crystal & symmetry & case & expt. & theory & remark & electron affinity χ [eV] \\
\hline
orthorhombic Si$_{2}$CGe(1 0 0) slab & Pmn2$_{1}$ & t$_{film}$ = 10.1 Å & - & GGA-PBEsol & - & 4.6 \\
BiSbI$_{6}$ & - & two-dimensional crystal & - & GGA-PBE & - & 4.0 \\
r-BN & R3m & sheet, 3 layers & BN (cubic, F-43m): electron affinity -0.3 eV & r²SCAN & doubtful & 1.1 \\
ordered Cd$_{0.5}$Hg$_{0.5}$S & - & film with its surfaces parallel to the (11$\bar{2}$0) planes, thickness ≈ 8 Å, indexed as {110} in the underlying cubic cell, Te substituted for the outermost S & - & HSE06@PBE & - & 3.9 \\
monoclinic ordered Sc$_{0.75}$Al$_{0.25}$N(0 1 0) slab & C2/m & t$_{film}$ = 7.7 Å & - & optB88-vdW & - & 2.8 \\
alpha-SnO & P4/nmm & sheet, 3 layers & SnO (P4/nmm): electron affinity 3.8 eV (printed film about 4 nm thick, UPS) & revPBE+D3(BJ) & - & 3.7 \\
monoclinic Sn$_{2}$PtSSe$_{5}$ & Cm & two-dimensional crystal, 2L & - & HSE06 & doubtful & 4.4 \\
trigonal HfSn$_{3}$Se$_{8}$ & P$\bar{3}$m1 & two-dimensional crystal, 1L & - & PBE+D3(BJ) & - & 5.7 \\
HgGeSe2 & Pmn21 & (100) surface, 7.8 Å film & - & GGA-PBEsol & - & 5.0 \\
Cu$_{2}$WP$_{2}$Cl$_{2}$ & - & two-dimensional crystal & - & HSE06 & doubtful & 3.5 \\
ordered Ga$_{0.5}$Al$_{0.5}$Te & - & zinc on the gallium site ($\mathrm{Zn_{Ga}}$) in a sheet, biaxially strained in plane by -0.8%, doped at 1 in 9 & - & HSEsol & doubtful & 5.2 \\
HfSiC$_{2}$ & - & film with its surfaces parallel to the (11$\bar{2}$0) planes, thickness t ≈ 10 Å (ordered-cell indices) & - & HSE06 & - & 2.5 \\
trigonal ordered Hf$_{0.75}$Zr$_{0.25}$SSe & P3m1 & two-dimensional crystal, 2L & - & HSE06@PBE & doubtful & 4.7 \\
hexagonal CrSi$_{2}$(0001) slab & - & t$_{film}$ = 10.5 Å & - & HSE06 & - & 3.9 \\
rhombohedral ordered Sn$_{0.5}$Ge$_{0.5}$Te(11$\bar{2}$0) slab & R3m & t$_{film}$ = 4.3 Å & - & GGA-PBEsol & - & 3.9 \\
zinc-blende CuCl & F-43m & (110) surface, 9.4 Å film & - & r2SCAN+D3(BJ) & - & 3.9 \\